Q: What does HSE06+D3 give for C₁₄H₈Hg₂I₄S₆ [P1̄] ((001) biaxial strain, ε∥ = +2.25%, ε⊥ = 0)?
A: The computed smallest direct gap is 2.795 eV, the energy relative to the unstrained cell is 0.307 meV/atom and the mean in-plane stress, positive in tension is 0.298 GPa.

Task: estimate the r²SCAN+D3(BJ)-ATM result for C20H14N4 [P-1] (at 3 GPa).
Answer: volume 8.3 Å³ per atom

Q: What does r2SCAN give for BaCaCo₂O₈ [C2] (lattice parameters set to BaCaIr₂O₈ values)?
A: The mean distance to the nearest neighbour is 1.929 Å and the mean distance from the Co site to its 6 nearest neighbours is 1.887 Å.

Task: estimate the PBEsol result for V₂MnAl [P4₂/mmc] (lattice parameters set to V₂MoAl values).
Answer: density of states within about 0.2 eV of the Fermi level 0.725 states/eV per atom

Q: What does r2SCAN give for La4Au3Zn [Pmm2] (remark: without LO-TO splitting)?
A: The top optical phonon is 134 cm⁻¹.

Q: What does Stillinger-Weber (force field) give for Zn₃HgSe₄ [Fmm2] (chemically ordered, Amm2)?
A: The volume is 24.0 Å³ per atom.

Task: estimate the r2SCAN result for a sheet of GeSeTe.
Answer: lowest optical phonon at the zone centre (negative if imaginary) 62.85 cm⁻¹

Task: estimate the rev-vdW-DF2 result for SnPt2O6 [C2/m] (+1.5% shear strain between [001] and [010]).
Answer: computed smallest direct gap 1.742 eV